alpha-quartz SiO2 (P3221, trigonal), S–Cu complex (S_O–Cu_i), charge 0, spin 1/2, about C1 symmetry, nucleus: O with 2 Si at 1.61 to 1.66 Å, 2.86 Å from the atom with the most spin | hybrid DFT (HSE06) (remark: this charge is never the stable one) | oxygen-17 hyperfine interaction tensor eigenvalue closest to zero: -52.3 MHz | ¹⁷O HFC principal value A_ii (second largest in magnitude): -53.4 MHz | ¹⁷O principal hyperfine coupling constant (largest in magnitude): -105 MHz | core spin-polarisation contribution to A_iso(¹⁷O): 13.4 MHz
HfZrO4 (Pc, monoclinic), F–Sc complex (F_O–Sc_Hf), polar orthorhombic phase, Hf and Zr in alternate (001) planes, charge +1, spin 1/2, on the O site with 2 Hf and 1 Zr at a mean 2.11 Å, about C1 symmetry, nucleus: O with 2 Zr at 2.03 to 2.27 Å and 1 Hf at 2.12 Å, 2.56 Å from the atom with the most spin | hybrid DFT (HSE06) (remark: a lower, rearranged state exists) | oxygen-17 hyperfine interaction tensor eigenvalue closest to zero: 1.57 MHz | ¹⁷O HFC principal value A_ii (second largest in magnitude): 1.95 MHz | ¹⁷O principal hyperfine coupling constant (largest in magnitude): -48.2 MHz | core spin-polarisation contribution to A_iso(¹⁷O): 14.1 MHz
m-HfO2, F–Nb complex (F_O–Nb_Hf), charge 0, spin 1, on the O site with 3 Hf at a mean 2.08 Å, about C1 symmetry, nucleus: O with 3 Hf at 2.13 to 2.21 Å and 1 Nb at 2.20 Å, 2.2 Å from the atom with the most spin | hybrid DFT (HSE06) | oxygen-17 hyperfine interaction tensor eigenvalue closest to zero: 1.50 MHz | ¹⁷O HFC principal value A_ii (second largest in magnitude): -2.33 MHz | ¹⁷O principal hyperfine coupling constant (largest in magnitude): 4.65 MHz | core spin-polarisation contribution to A_iso(¹⁷O): 1.40 MHz
alpha-Al2O3, Cl–Cl complex (Cl_O–Cl_O), charge +1, spin 1/2, about C1 symmetry, nucleus: O with 4 Al at 1.87 to 1.97 Å, 2.61 Å from the atom with the most spin | hybrid DFT (HSE06) (remark: this charge is never the stable one) | oxygen-17 hyperfine interaction tensor eigenvalue closest to zero: -110 MHz | ¹⁷O HFC principal value A_ii (second largest in magnitude): -110 MHz | ¹⁷O principal hyperfine coupling constant (largest in magnitude): -146 MHz | core spin-polarisation contribution to A_iso(¹⁷O): 7.79 MHz